{"compound": "4H-SiC", "space_group": "No. 186", "system": "complex formed by Si-site Ga and O in an interstitial position, 4H polytype, charge +1, Cs symmetry, local vibrational mode: the highest of 3, mainly a stretch of C-O", "method": "r2SCAN", "kinetic energy fraction of the mode localized on a C neighbor at 1.31 Å from the defect O": 0.55, "KE(defect O)/KE(mode)": 0.43, "tilt of the defect O atom's oscillation direction away from the c-axis [deg]": 37}
{"compound": "α-quartz SiO2", "space_group": "No. 154", "system": "complex formed by Si-site C and an O monovacancy, charge -2, C1 symmetry, local vibrational mode: the only one, mostly of atoms other than the defect's C, in a phonon gap", "method": "r2SCAN", "remark": "the structure may be metastable in r2SCAN", "normalized kinetic energy distribution (KED) weight in the mode for a neighboring O atom 1.44 Å away from the defect's C": 0.54, "kinetic energy distribution (KED) fraction for one silicon atom in the vicinity of the defect": 0.29, "KE(defect C)/KE(mode)": 0.08}
{"compound": "m-HfO2", "system": "complex formed by O-site C and Hf-site Zr, charge +3, at a 3-fold site of O, C1 symmetry, local vibrational mode: the highest of 2", "method": "r2SCAN", "KE(defect C)/KE(mode)": 0.60, "normalized kinetic energy distribution (KED) weight in the mode for a neighboring O atom 1.39 Å away from the defect's C": 0.30, "normalized kinetic energy distribution (KED) weight in the mode for a neighboring O atom 1.41 Å away from the defect's C": 0.08}
{"compound": "diamond cubic Si", "space_group": "No. 227", "system": "complex formed by a substitutional N atom and a substitutional Sb atom, charge 0, C3v symmetry, local vibrational mode: the only one, 2-fold degenerate", "method": "r2SCAN", "KE(defect N)/KE(mode)": 0.79, "fraction of the mode's kinetic energy on a Si atom 1.83 Å from the defect's N atom (larger fraction of 2 such atoms)": 0.07, "mode KE fraction on one Si at 1.83 Å from defect N (lower of 2 values)": 0.07, "kinetic energy fraction of the mode localized on a Si neighbor at 1.84 Å from the defect N": 0.07}
{"compound": "beta-Si3N4", "system": "complex formed by Si-site Ge and antisite Si on the N sublattice, charge +3, Cs symmetry, local vibrational mode: the 4th highest of 4, mostly of atoms other than the defect's Si, in a phonon gap", "method": "r2SCAN", "remark": "may lie within the host's longitudinal optical band", "normalized kinetic energy distribution (KED) weight in the mode for a neighboring N atom 1.85 Å away from the defect's Si": 0.55, "mode kinetic energy fraction on N at 1.74 Å from the defect Si atom (higher value of 2 such neighbors)": 0.05, "kinetic energy distribution (KED) fraction for the more weakly contributing of 2 N atoms located 1.74 Å from the defect Si": 0.05, "normalized kinetic energy distribution (KED) weight in the mode for a neighboring N atom 1.66 Å away from the defect's Si": 0.04, "fraction of the mode's kinetic energy on one Si atom 2.47 Å from the defect Si atom": 0.04, "KE(defect Si)/KE(mode)": 0.04}
{"compound": "alpha-GaN", "system": "Ga-site P, charge +2, C3v symmetry, local vibrational mode: the 2nd highest of 5, mainly a stretch of N-P, degenerate", "method": "r2SCAN", "mode kinetic energy fraction on N at 1.70 Å from the defect P atom (higher value of 2 such neighbors)": 0.58, "KE(defect P)/KE(mode)": 0.22, "kinetic energy distribution (KED) fraction for the more weakly contributing of 2 N atoms located 1.70 Å from the defect P": 0.02, "tilt of the defect P atom's oscillation direction away from the c-axis [deg]": 78}